With GW (G₀W₀@PBE), we obtain for SiGe [I212121] a calculated smallest valence-to-conduction band gap at the same k-point of 1.086 eV.
With DFT-r2SCAN, we obtain for Cs$_2$ZnF$_4$ [#139] a calculated density of 5.123 g cm⁻³, a mean nearest-neighbour distance of 2.322 Å, a lattice parameter a of 4.267 Å, a length of lattice vector c of 14.50 Å and a mean bond length between the Cs site and its 9 nearest neighbours of 3.034 Å.